non-crystalline Si3N4 with 4.3 surface NH2 and 4.3 surface NH per square nanometer, reaction NH2* + OctPO3H2 → C8H18O3P* + NH3 (OctPO3H2 = octylphosphonic acid), 2.33 nm² supercell, gas pressure 10 Pa
functional: transition-state theory on optB88-vdW//r2SCAN+rVV10
remark: not checked against measurements; its edge-sharing tetrahedra may be unusually reactive; one patch of a glass that a learned potential made; other bonds change too; the slab has a lower form
base-10 logarithm of the product desorption rate constant in s⁻¹ at 250 °C: 10.5

Ru(10-10) (clean surface), reaction [C6H5N]H* + MoO2Cl2 → [C6H5N]MoOCl2(OH)* at a full inhibitor layer of aniline (bound by aniline → C6H6N* + ½ H2; 3.3 per nm²), 0.92 nm² supercell, gas pressure 10 Pa
functional: transition-state theory on r2SCAN+rVV10
remark: not checked against measurements; an unconfirmed saddle; its electronic state is in doubt; r2SCAN+rVV10's magnetism here may be an artefact; with estimated vibrations
log10 of the prefactor of the reaction from the adsorbed state in s⁻¹ at 400 °C: 13.2
log10 of the rate constant from the adsorbed state in s⁻¹ at 400 °C: 5.8

W(110) (clean surface), bis(ethylcyclopentadienyl)ruthenium adsorbed on a full inhibitor layer of aniline (bound by aniline → C6H6N* + ½ H2; 2.7 per nm²), less one molecule per cell,, 1.48 nm² of surface per supercell
functional: r2SCAN+rVV10
remark: not checked against measurements
E_ads of the molecule (negative = bound): -1.11 eV

clean TiN (100) facet, reaction C4H3S* + H2 → thiophene + H* at a full inhibitor layer of thiophene (bound by thiophene → C4H3S* + ½ H2; 3.9 per nm²), 1.78 nm² supercell, gas pressure 10 Pa
functional: transition-state theory on rev-vdW-DF2//r2SCAN+rVV10
remark: r2SCAN+rVV10 missed its lab check on layers' densities and losses; other bonds change too
log10 of the net rate per site in s⁻¹ at 150 °C, ignoring competing reactions: -3.2
log10 of the net rate per site in s⁻¹ at 250 °C, ignoring competing reactions: -2.2
log10 of the net rate per site in s⁻¹ at 350 °C, ignoring competing reactions: -1.5
log10 of the net rate per site in s⁻¹ at 450 °C, ignoring competing reactions: -1.0

amorphous HfO2 with 6.7 OH/nm², reaction [C6H5O3P]H* + HfCl4 → [C6H5O3P]HfCl3* + HCl at a full inhibitor layer of phenylphosphonic acid (bound by PhPO3H2 + OH* → PC6H5O3* + H* + H2O; 3.3 per nm²), less one molecule per cell,, 1.19 nm² of surface per supercell
functional: ωB97M-V//r2SCAN+rVV10
remark: not checked against measurements; one patch of a glass that a learned potential made
TS energy relative to separated reactants: -0.98 eV
ΔE‡ (from the adsorbed state): 0.81 eV
ΔE_rxn (separated reactants → adsorbed products): -1.32 eV
overall energy change of reaction from isolated reactants to isolated products: -1.02 eV

bare cubic TaN(100), distorted, reaction [C2H6N]* + HfCl4 → Cl* + [C2H6N]HfCl3 at a full inhibitor layer of bis(dimethylamino)dimethylsilane (bound by SiMe2(NMe2)2 → SiC4H12N* + C2H6N*; 1.3 per nm²), 1.54 nm² cell
functional: r2SCAN+rVV10
remark: not checked against measurements; from a constrained structure, not a true saddle; its electronic state is in doubt; the ideal slab's distortion is peculiar to this cell; the true top may be higher
TS energy relative to separated reactants: -0.38 eV
ΔE‡ (from the adsorbed state): 1.44 eV

bare Cu(111), reaction [C4H11O3Si]* + HfCp(NMe2)3 → NMe2* + [C4H11O3Si]Hf(C5H5)(NMe2)2* (HfCp(NMe2)3 = (cyclopentadienyl)tris(dimethylamido)hafnium) at a full inhibitor layer of butyltrihydroxysilane (bound by Si(nBu)(OH)3 → SiC4H11O3* + ½ H2; 5.4 per nm²), 1.48 nm² cell, gas at 10 Pa
functional: transition-state theory on rev-vdW-DF2//r2SCAN+rVV10
remark: not checked against measurements; a surface atom is drawn up, over an unknown barrier; an inhibitor lifts off the surface, over an unknown barrier; from a constrained structure, not a true saddle; the final products' energy is unknown; the reference layer relaxed to a lower form; with estimated vibrations
log10 of the net rate per site in s⁻¹ at 150 °C, ignoring competing reactions: -44.4
log10 of the net rate per site in s⁻¹ at 250 °C, ignoring competing reactions: -36.5
log10 of the net rate per site in s⁻¹ at 350 °C, ignoring competing reactions: -31.0

amorphous Al2O3 with 7.2 OH/nm², reaction O-H* + MoO2(acac)2 → O-MoO2(acac)* + Hacac (MoO2(acac)2 = bis(acetylacetonato)dioxomolybdenum) at a full inhibitor layer of (dimethylamino)trimethylsilane (bound by SiMe3(NMe2) + H* → SiC3H9* + C2H7N; 2.7 per nm²), less one molecule per cell,, 1.11 nm² of surface per supercell
functional: r2SCAN+rVV10
remark: one patch of a glass that a learned potential made; the slab has a lower form
shorter reacting H-O distance at the transition state: 0.96 Å
longer reacting H–O bond distance at the saddle point: 2.58 Å
shortest of 3 reacting Mo–O distances in the TS geometry: 2.03 Å
largest of 3 reacting Mo–O interatomic distances at the saddle point: 2.75 Å

amorphous SiO2 with 4.1 OH/nm², reaction [C6H5O]* + MoCl5 → Cl* + [C6H5O]MoCl4 at a full inhibitor layer of phenol (bound by phenol + OH* → C6H5O* + H2O; 4.1 per nm²), less one molecule per cell,, 1.45 nm² supercell, gas pressure 10 Pa
functional: transition-state theory on optB88-vdW//r2SCAN+rVV10
remark: not checked against measurements; an unconfirmed saddle; one patch of a glass that a learned potential made; the slab has a lower form; with estimated vibrations
Arrhenius parameter E_a for the rate constant from the adsorbed state at 400 °C: 1.49 eV
log10 of the rate constant from the adsorbed state in s⁻¹ at 400 °C: 0.2
decadic logarithm of the reverse reaction rate constant, k in s⁻¹, at 400 °C: 2.7
lg of the reactive collision probability at the surface at 400 °C: -10.9

amorphous MoO3 with 4.1 OH/nm² (model of the native oxide on Mo), reaction MoCl5 → MoCl4* + Cl* at a full inhibitor layer of bis(dimethylamino)dimethylsilane (bound by SiMe2(NMe2)2 + H* → SiC4H12N* + C2H7N; 2.0 per nm²), 1.46 nm² supercell, gas pressure 10 Pa
functional: transition-state theory on optB88-vdW//r2SCAN+rVV10
remark: not checked against measurements; a product has no bond to the surface, and might desorb; a structure isn't fully relaxed; a surface atom is drawn up, over an unknown barrier; an unconfirmed saddle; one patch of a glass that a learned potential made; the product can fall back, so it assumes a further step that takes 1 s; with estimated vibrations
log10 of the net rate per site in s⁻¹ at 250 °C, ignoring competing reactions: 0.3
log10 of the net rate per site in s⁻¹ at 400 °C, ignoring competing reactions: -3.0
log10 of the net rate per site in s⁻¹ at 550 °C, ignoring competing reactions: -5.1

NH2- and H-passivated Si(100)-(2×1) with one of each on every dimer and the NH2 groups lined up on a single side of the row, tetrakis(ethylmethylamido)hafnium adsorbed, 1.18 nm² of surface per supercell
functional: rev-vdW-DF2//r2SCAN+rVV10
remark: not checked against measurements; crowded by its periodic images
E_ads of the molecule (negative = bound): -0.85 eV

amorphous WO3 with 4.1 OH per nm² (a model of tungsten's native oxide), carrying the product of O-H* + Mo(cht)(CO)3 → O-Mo(CO)3(cht·H)*, reaction Mo(CO)3(cht·H)* + H2 → MoH(CO)3(cht·H)* + H* (with that H on an atom that held the fragment), 1.46 nm² supercell, gas pressure 10 Pa
functional: transition-state theory on r2SCAN+rVV10
remark: not checked against measurements; a lower path may exist; an unconfirmed saddle; one patch of a glass that a learned potential made; the precursor's own reaction is doubtful; with estimated vibrations
log10 of the prefactor of the reaction from the adsorbed state in s⁻¹ at 250 °C: 9.9
log10 of the rate constant from the adsorbed state in s⁻¹ at 250 °C: -1.8